Compound  Space group  Functional  Result
GaNaH4  Cmcm  r2SCAN  density 2.06 g/cm³; energy above competing phases -17 meV/atom; cohesive energy 2.37 eV/atom
AgZnGaTe3  Cm  an optimally tuned hybrid (PBE-based)  tuned share of exact exchange at short range 29.8 %; spread of the Wannier function that it's tuned on 3.25 Å²